Crystal  Space group  Case  Method  Isotropic ¹⁷O hyperfine coupling a [MHz]  Axial ¹⁷O hyperfine coupling b (A∥ = a + 2b) [MHz]  Net spin on the atom (in its Voronoi cell) [electrons]
rutile TiO2  P42/mnm  interstitial H, charge 0, spin 1/2, about C1 symmetry, nucleus: O with 3 Ti at 1.89 to 2.05 Å, 2.05 Å from the atom with the most spin  PBEsol on HSE06 geometries  2.07  -1.25  0.009